At the r2SCAN level, Zr6SiAs2 (P-62m) shows a shear modulus G of 75.5 GPa, a Young's modulus of 190 GPa, a Poisson ratio of 0.26, a crystallographic density Dx of 6.74 g/cm3, a bulk modulus (K) of 133 GPa and a universal anisotropic index of 0.05. At the r2SCAN+U level, monoclinic Ba2FeAs2O6 (C2/m, no. 12) shows a nearest-neighbour As–O distance of 1.76 Å, a nearest-neighbour Fe–O distance of 2.05 Å and a nearest-neighbour Ba–O distance of 2.85 Å. According to r2SCAN, orthorhombic Sc2ZnSb (Amm2, no. 38) has a Sc 3d projected DOS at the Fermi level (states/eV per Sc atom) of 1.11, a Zn 3d projected DOS at the Fermi level (states/eV per Zn atom) of 0.016, a Sb 5s projected DOS at the Fermi level (states/eV per Sb atom) of 0.005 and a Sb 5p projected DOS at the Fermi level (states/eV per Sb atom) of 0.060. According to r2SCAN+rVV10, monoclinic K2CuAsCl6 (C2, no. 5) has an effective hole mass along a direction tilted 13° from the c axis of 0.87 m₀, a mh* along b of 1.4 m₀ and an effective hole mass along a direction tilted 13° from the normal to the b–c plane of 1.9 m₀.